Calculations on Fe<sub>3</sub>Co<sub>3</sub>Ga<sub>2</sub>C (P4mm, tetragonal) (at 4.5 GPa) with DFT (PBE) yield a net spin moment of 0.8 μB/atom.